First-principles data

A neutral Mg vacancy (V_{Mg}) in Mg₃RuRh₂Sn₃ in P6̄2m (27-atom simulation cell) was studied in DFT-PBEsol, where its density of states within about 0.4 eV of the Fermi level equals 0.524 states/eV per atom.
Mo substituting for Cr in C11b Cr2Al in I4/mmm (5.56% Mo) was studied in DFT (LDA), where its density of states within about 0.4 eV of the Fermi level equals 0.788 states/eV per atom.